compound, symmetry, case, theory, a_iso(¹⁴N) [MHz], ¹⁴N dipolar HFCC A_dip (A∥ = A_iso + 2A_dip) [MHz], ¹⁴N NQCC [MHz], Voronoi spin population of the atom [electrons]
wurtzite AlN, P63mc, "Os on Al's site, charge -1, spin 1, about C3v symmetry, nucleus: N with 4 Al at 1.88 to 1.90 Å, 3.61 Å from the atom with the most spin, mean of 3 alike", DD-PBE0 on HSE06 geometries, 1.16, 0.24, -0.11, 0.011
hexagonal GaN, -, "Re atom occupying a Ga lattice site (Re_{Ga}), charge +2, spin 1, about C3v symmetry, nucleus: N with 1 Re at 1.94 Å and 3 Ga at 2.03 Å, 1.94 Å from the atom with the most spin", DD-PBE0 on HSE06 geometries, -1.19, -1.68, 0.57, 0.112